{"formula": "tetragonal TiIr4Al5", "sg": "P4/mmm, #123", "xc": "hybrid DFT (HSE06)", "enthalpy of formation [eV atom⁻¹]": -1.03}